First-principles data

When orthorhombic CdZnSb4 [P2_12_12_1, No. 19] is calculated with strained cells' levels (r2SCAN, without spin-orbit coupling), the deformation potential constant E1 for electrons is 1.4 eV.
When trigonal GeSiTe3 [P-3, No. 147] (temperature: 600, bands: hse06, carriers: electrons, doping: 19) is calculated with strained cells' levels (r2SCAN, without spin-orbit coupling), the deformation potential constant E1 for electrons is 1.3 eV.